{"compound": "Mn2W", "space_group": "Fd-3m", "system": "neutral antisite W on the Mn sublattice, 24-atom simulation cell, W-rich chemical potentials", "method": "OFR2", "remark": "doubtful: it includes the strain energy of another functional's geometry", "E_f [eV]": 1.05}
{"compound": "LaCoGa6", "space_group": "P4/mmm", "system": "neutral Ga-on-La antisite, 32-atom cell, from the pure elements", "method": "DFT-r2SCAN", "remark": "doubtful: the cell's symmetry or starting geometry may have kept it from a lower structure", "E_f [eV]": 4.23}
{"compound": "AlPtSr2", "space_group": "R3m", "system": "neutral Al vacancy defect, 28-atom supercell, referenced to the pure elements", "method": "DFT-HSE06", "remark": "doubtful: it includes the strain energy of another functional's geometry", "E_f [eV]": 1.05}
{"compound": "Ga4NiCa", "space_group": "Pmma", "system": "neutral Ca interstitial, 24-atom supercell, referenced to the pure elements", "method": "DFT-HSE06", "remark": "doubtful: it includes the strain energy of another functional's geometry", "E_f [eV]": 4.26}
{"compound": "GaCdInF6", "space_group": "P312", "system": "neutral F interstitial, 27-atom supercell, referenced to the pure elements", "method": "DFT-PBEsol", "E_f [eV]": -1.92}
{"compound": "Ir3Ca2Si", "space_group": "R-3m", "system": "neutral interstitial H atom, 24-atom supercell, referenced to the pure elements", "method": "MACE-MPA-0 (machine-learned potential)", "E_f [eV]": -0.16}
{"compound": "Hf3Si2", "space_group": "P4/mbm", "system": "neutral Hf interstitial, 30-atom simulation cell, Hf-rich chemical potentials", "method": "PET-OMat-S (machine-learned potential)", "E_f [eV]": 5.72}
{"compound": "NiIr3La2P4", "space_group": "P-4m2", "system": "neutral Ir vacancy defect (5-fold site), 40-atom supercell, referenced to the pure elements", "method": "OFR2", "remark": "doubtful: it includes the strain energy of another functional's geometry", "E_f [eV]": 1.79}
{"compound": "In4ZrSc5", "space_group": "P4/mmm", "system": "neutral antisite In on the Sc sublattice (site 3 of 3), 40-atom supercell, referenced to the pure elements", "method": "r2SCAN+D3(BJ)", "E_f [eV]": -0.15}
{"compound": "ordered In0.625Ga0.375Se", "space_group": "Pm", "system": "neutral Se vacancy defect (site 8 of 8), 32-atom supercell, referenced to the pure elements", "method": "r2SCAN+D3(BJ)", "E_f [eV]": 2.45}
{"compound": "Pd4Y3Mg", "space_group": "P4/mmm", "system": "neutral antisite Y on the Mg sublattice, 32-atom supercell, referenced to the pure elements", "method": "DFT-PBEsol", "E_f [eV]": -0.42}
{"compound": "Mo4VGe3", "space_group": "C2/c", "system": "neutral Mo vacancy defect, 32-atom supercell, referenced to the pure elements", "method": "BEEF-vdW", "remark": "doubtful: it includes the strain energy of another functional's geometry", "E_f [eV]": 1.14}